| Crystal | Space group | System | Theory | Remark | Result |
|---|---|---|---|---|---|
| Hf₄RuZn₃ | P4/mmm, No. 123 | - | PBEsol | - | bulk modulus 144 GPa |
| MnAu₂Zn(110) slab | Fm-3m, No. 225 | 4.4 Å film | PBEsol | - | work function 4.6 eV |
| HfZrNb₂Sn₂ | I4mm, No. 107 | Sb replacing Sn (next to 4 Hf, 4 Nb and 1 Zr), 1 in 10 | r2SCAN+rVV10+SOC | doubtful: it includes the strain energy of another functional's geometry | substitution energy -0.6 eV |
| Ti10NiSnSb4 | C2 | neutral Ni-on-Ti antisite (15-fold site), 32-atom cell | r2SCAN | - | density of states within about 0.4 eV of the Fermi level 0.918 states/eV per atom |
| Pt₃In | P6₃/mmc, No. 194 | neutral Pt-on-In antisite, 24-atom cell, In-rich | HSE06 | doubtful: it includes the strain energy of another functional's geometry | formation energy 3.2 eV |
| InGa₂AlS₆ | C2/c, No. 15 | - | HSE06 | - | shortest distance between two atoms 2.255 Å |
| double perovskite LiLa₂MoO₆ | - | neutral vacant O site (site 3 of 3), 40-atom cell | r2SCAN50 | - | calculated gap between filled and empty levels 4.520 eV; net spin moment of the cell 6 μB; largest spin moment on one atom 1.348 μB |
| Ti₂CoIrAs₂ | P-4m2, No. 115 | - | HSE06 | - | volume 16 Å³/atom |